Q: What does r²SCAN+rVV10 give for a surface W atom (bonded to 10 W, and to O of the adsorbate; 0.1 Å above the adsorbate-free surface's top heavy atom; one of 2 alike) beside intact adsorbed butanal on bare (110)-oriented tungsten surface (coverage = 0.88/nm2)?
A: The smallest bond length d(W–W) is 2.71 Å, the largest bond length d(W–W) is 3.20 Å and the W–O(ads) bond length is 2.26 Å.